DFT results

* TbNi4Si [Cmmm]: r²SCAN occupation n_5d per Tb atom 2.4, mean energy of the filled terbium 5d states measured from the Fermi level -2.97 eV, occupation n_3d per Ni atom 8.9, mean energy of the filled nickel 3d states measured from the Fermi level -2.06 eV, occupation n_3p per Si atom 3.1, mean energy of the filled silicon 3p states measured from the Fermi level -4.39 eV
* MgIn2TiO6 [R3]: r²SCAN formation enthalpy -2.49 eV per atom
* Sr5SiSb2 [Pnma]: r²SCAN+rVV10 K_0 30 GPa
* K3Ce3HfSe8 [R-3m]: r²SCAN+rVV10 energy above hull (E_hull) 25 meV per atom, cohesive energy 4.85 eV per atom, mass per unit volume 4.68 g/cc, DFT+SOC formation energy -1.904 eV per atom